When an N atom (in a molecule with no bond to the surface; bonded to 2 C and Hf; one of 4 alike) of intact adsorbed Hf(NEtMe)4 on (101)-oriented α-cristobalite SiO2 with surface concentrations of 2.4 × 10¹⁴ OSi(CH3)3/cm² and 2.4 × 10¹⁴ OH/cm² (adsorbate coverage of 0.61 per nm²) is calculated with PBEsol ΔSCF on r²SCAN+rVV10 geometries (remark: not checked against measurements; one of several forms of this termination), the ΔBE(N 1s) relative to N bonded to 2 C and 1 Hf in Hf(NEtMe)4(g) is -0.67 eV.